First-principles data

Sn2TlRbCl6 in R3, no. 146 was studied in DFT-r2SCAN (remark: doubtful: it relaxed to a cell whose proportions differ from the given one's by over 8%), where its static relative permittivity equals 10.5.

ordered Ba0.5Sr0.5CaOTe in P3m1, no. 156 (ε_biax = +2.4% in the (0001) plane) was studied in DFT-PBEsol, where its static relative permittivity equals 14.9.

MgAg2GeTe4 in I-4, no. 82 was studied in DFT-r2SCAN (remark: doubtful), where its static relative permittivity equals 11.8.

Sr2RbO6I in R-3, no. 148 was studied in DFT-PBEsol, where its static relative permittivity equals 9.4.

HfTiN2O in I4mm (-0.8% biaxial strain in the (110) plane) was studied in DFT-r2SCAN, where its static relative permittivity equals 22.0.

Na2ZnSiS2Se2 in Fmm2 (+2.4% biaxial strain in the (010) plane) was studied in DFT-PBEsol, where its static relative permittivity equals 8.2.

InBa2O3F in P4/nmm, no. 129 (ε_biax = +1% in the (001) plane) was studied in DFT-r2SCAN, where its static relative permittivity equals 22.0.

Within DFT-PBEsol, TaScMg2O6 in R3, no. 146 (ε_biax = +1.5% in the (0001) plane) is found to have a static relative permittivity of 20.5.